Calculated properties

[r2SCAN+rVV10] SiCl4 adsorbed on a free sheet of graphene, coverage 0.77 per nm², intact: net Bader charge of the adsorbate = 0.00 e, change in surface work function due to the adsorbate = 0.02 eV
[r2SCAN+rVV10] O3 on unpassivated InP(110), not dissociated, surface concentration 0.68E14 cm-2 (remark: at best metastable, as a reacted form is lower in r2SCAN+rVV10): net Bader charge of the adsorbate = -0.80 e, ΔE_vac on adsorption = 0.17 eV, magnitude of the net Hirshfeld spin moment on the adsorbate = 0.84 μB